compound, space group, case, theory, result
TaNb2MoC2, P3m1, "N substituting for C (next to 6 Nb), 1 in 8", DFT-PBEsol, density of states N(E) averaged over approximately E_F ± 0.4 eV 0.388 states/eV per atom
RbGeF2Cl, P2_1/m, "O_Cl center, 1 of 6 replaced", DFT-PBEsol, total spin magnetic moment of the cell 1 μ_B; highest spin magnetic moment among all atomic sites 0.199 μ_B